tantalum(III) nitride in No. 189, Os diffusing interstitially / RPBE on r2SCAN geometries (remark: not checked against measurements) / migration barrier (along [001]) 2.72 eV / upper bound on the migration barrier (in all three dimensions) 3.41 eV
Al(CH3)Cl2 adsorbed on Rh(100) / rev-vdW-DF2 (remark: some starts fell apart, so it may be short-lived) / shortest bond from adsorbate Al to surface Rh 2.44 Å / shortest bond from adsorbate Cl to surface Rh 2.43 Å / Al-C bond length within the adsorbate 1.96 Å / C-H bond length within the adsorbate 1.10 Å / longest Al-Cl bond length within the adsorbate 2.36 Å